{"formula": "Ba₂GeAs₂", "sg": "P2₁/c", "case": "Si replacing As (Si_As) (site 2 of 2), 1 out of 16", "xc": "DFT (r2SCAN)", "total magnetic moment per cell [μB]": 1, "highest spin magnetic moment among all atomic sites [μB]": 0.151}
{"formula": "InCrS₃", "case": "Cl replacing S (Cl_S) (next to 1 Cr and 2 In) in a sheet, 1 out of 12", "xc": "PBEsol+SOC", "total magnetic moment per cell [μB]": 13, "highest spin magnetic moment among all atomic sites [μB]": 3.383, "magnitude of the largest atomic orbital magnetic moment [μB]": 0.025}
{"formula": "W2VReS8", "sg": "Imm2", "case": "neutral Re-on-S antisite defect (site 4 of 4), periodic cell with 24 atoms", "xc": "rVV10", "total magnetic moment per cell [μB]": 3, "highest spin magnetic moment among all atomic sites [μB]": 2.051}
{"formula": "alpha-V₂O₅", "sg": "Pmmn", "case": "Mn replacing vanadium (Mn_V), x_Mn = 25%", "xc": "DFT (r2SCAN)", "total magnetic moment per cell [μB]": 2}
{"formula": "InVO4", "sg": "Cmcm", "case": "Na substituting for In, 1 in 6", "xc": "DFT (PBEsol)", "total magnetic moment per cell [μB]": 2, "highest spin magnetic moment among all atomic sites [μB]": 0.117}
{"formula": "K₂SO₃", "sg": "P-3m1", "case": "Cl replacing O (Cl_O), 1 out of 18", "xc": "DFT (LDA)", "total magnetic moment per cell [μB]": 1, "highest spin magnetic moment among all atomic sites [μB]": 0.591}
{"formula": "Cd₃ZnS₃Se", "sg": "Amm2", "case": "Au replacing Cd (Au_Cd) (next to 2 S and 2 Se), 1 out of 12", "xc": "r2SCAN+D4", "total magnetic moment per cell [μB]": 1, "highest spin magnetic moment among all atomic sites [μB]": 0.197}
{"formula": "ramsdellite TiO₂", "sg": "Pnma", "case": "W replacing Ti (W_Ti), 1 out of 8", "xc": "r2SCAN+rVV10", "total magnetic moment per cell [μB]": 1.995}
{"formula": "CdFe2O4", "sg": "I41/amd", "case": "neutral O vacancy, 28-atom cell", "xc": "BLYP", "remark": "doubtful", "total magnetic moment per cell [μB]": 0.203, "highest spin magnetic moment among all atomic sites [μB]": 3.836}
{"formula": "Cs2TeO3", "sg": "P3", "case": "Sb substituting for Te, 1 in 6", "xc": "DFT (PBEsol)", "total magnetic moment per cell [μB]": 1, "highest spin magnetic moment among all atomic sites [μB]": 0.182}
{"formula": "SrPdF₅", "sg": "C2/c", "case": "Au replacing Pd (Au_Pd), x_Au = 16.7%", "xc": "hybrid DFT (HSE06)", "remark": "doubtful: a missing or small moment may come from starting with too little spin, or none", "total magnetic moment per cell [μB]": 1, "highest spin magnetic moment among all atomic sites [μB]": 0.678}
{"formula": "VNCl4", "sg": "P-1", "case": "neutral N interstitial, 36-atom cell", "xc": "optB88-vdW", "total magnetic moment per cell [μB]": 3, "highest spin magnetic moment among all atomic sites [μB]": 1.699}
{"formula": "BaMgAg₂V₂O₈", "sg": "P-3", "case": "Sn replacing vanadium (Sn_V), 1 out of 6", "xc": "DFT (PBEsol)", "total magnetic moment per cell [μB]": 1, "highest spin magnetic moment among all atomic sites [μB]": 0.215}
{"formula": "As₂S₃", "sg": "Pnma", "case": "Ge replacing As (Ge_As) (5-fold site), x_Ge = 6.25%", "xc": "LC-ωPBE", "total magnetic moment per cell [μB]": 1, "highest spin magnetic moment among all atomic sites [μB]": 0.234}
{"formula": "Rb₅RhSeO₂", "sg": "P4/mmm", "case": "neutral Rb vacancy (V_Rb) (13-fold site), calculated in a cell of 36 atoms", "xc": "DFT (LDA)", "total magnetic moment per cell [μB]": 7, "highest spin magnetic moment among all atomic sites [μB]": 1.202}
{"formula": "CdI2", "case": "S substituting for I in a sheet, 1 in 24", "xc": "DFT (LDA)", "total magnetic moment per cell [μB]": 1, "highest spin magnetic moment among all atomic sites [μB]": 0.628}
{"formula": "Sc5Al3N8", "sg": "P4mm", "case": "neutral Sc vacancy (site 1 of 4), 32-atom cell", "xc": "DFT (PBEsol)", "remark": "doubtful", "total magnetic moment per cell [μB]": 0.317, "highest spin magnetic moment among all atomic sites [μB]": 0.050}
{"formula": "KYO₂", "sg": "P6₃/mmc", "case": "neutral interstitial H (Hᵢ), calculated in a cell of 32 atoms", "xc": "AM05", "remark": "doubtful", "total magnetic moment per cell [μB]": 0.337, "highest spin magnetic moment among all atomic sites [μB]": 0.016}
{"formula": "Lu2SiO5", "sg": "P21/c", "case": "Zn substituting for Si, 1 in 4", "xc": "r2SCAN+rVV10", "total magnetic moment per cell [μB]": 2, "highest spin magnetic moment among all atomic sites [μB]": 0.532}
{"formula": "Mg₂Cd₃S₄Te", "sg": "I-4m2", "case": "Ga replacing Cd (Ga_Cd) (next to 4 S), 1 out of 15", "xc": "r2SCAN+D3(BJ)", "remark": "doubtful", "total magnetic moment per cell [μB]": 0.250, "highest spin magnetic moment among all atomic sites [μB]": 0.054}
{"formula": "CaMn₂I₆", "sg": "P-31m", "case": "Se replacing I (Se_I), 1 out of 18", "xc": "vdW-DF-C09", "total magnetic moment per cell [μB]": 29, "highest spin magnetic moment among all atomic sites [μB]": 4.461}
{"formula": "Ti₃V₃C₅N", "sg": "P4/mmm", "case": "neutral vanadium vacancy (Vac_V) (next to 6 C), calculated in a cell of 48 atoms", "xc": "DFT (PBEsol)", "remark": "doubtful", "total magnetic moment per cell [μB]": 0.448}
{"formula": "Fe₄CoGa₂", "sg": "R-3m", "case": "Os replacing Fe (Os_Fe) (next to 3 Co, 7 Fe and 4 Ga), 1 out of 16", "xc": "DFT (r2SCAN)", "remark": "doubtful", "total magnetic moment per cell [μB]": 44.03}
{"formula": "ferroelectric LiNbO₃", "case": "Se replacing Nb (Se_Nb), 1 out of 8", "xc": "DFT (LDA)", "total magnetic moment per cell [μB]": 0.926, "highest spin magnetic moment among all atomic sites [μB]": 0.095}
{"formula": "K2CuVS4", "sg": "Fddd", "case": "As substituting for S, 1 in 16", "xc": "r2SCAN+rVV10", "total magnetic moment per cell [μB]": 1, "highest spin magnetic moment among all atomic sites [μB]": 0.300}
{"formula": "modified spinel Mg₂SiO₄", "case": "Cd replacing Si (Cd_Si), 1 out of 8", "xc": "DFT (PBEsol)", "total magnetic moment per cell [μB]": 2, "highest spin magnetic moment among all atomic sites [μB]": 0.387}
{"formula": "CrAuSe₄", "sg": "P2/m", "case": "neutral Au vacancy (V_Au), calculated in a cell of 24 atoms", "xc": "r2SCAN+rVV10", "remark": "doubtful", "total magnetic moment per cell [μB]": 0.001, "highest spin magnetic moment among all atomic sites [μB]": 3.054}
{"formula": "orthorhombic BeSiN₂", "sg": "Pna2₁", "case": "Mn replacing Be (Mn_Be), 1 out of 8", "xc": "r2SCAN+rVV10", "total magnetic moment per cell [μB]": 5, "highest spin magnetic moment among all atomic sites [μB]": 3.958}
{"formula": "CdMn₂Br₆", "case": "S replacing Br (S_Br) in a sheet, 1 out of 24", "xc": "DFT (LDA)", "total magnetic moment per cell [μB]": 39, "highest spin magnetic moment among all atomic sites [μB]": 4.771}
{"formula": "ZnO", "sg": "F-43m", "case": "Co substituting for Zn, 1 in 16", "xc": "PBEsol+SOC", "total magnetic moment per cell [μB]": 3.071, "highest spin magnetic moment among all atomic sites [μB]": 2.495, "magnitude of the largest atomic orbital magnetic moment [μB]": 0.168}
{"formula": "beta-SeO₂", "sg": "Pmc2₁", "case": "As replacing Se (As_Se) (site 1 of 2), 1 out of 8", "xc": "optB88-vdW", "total magnetic moment per cell [μB]": 1, "highest spin magnetic moment among all atomic sites [μB]": 0.221}
{"formula": "Sn4S3Se5", "sg": "P3m1", "case": "P substituting for Se (site 2 of 5), 1 in 15", "xc": "r2SCAN+D3(BJ)", "total magnetic moment per cell [μB]": 1, "highest spin magnetic moment among all atomic sites [μB]": 0.286}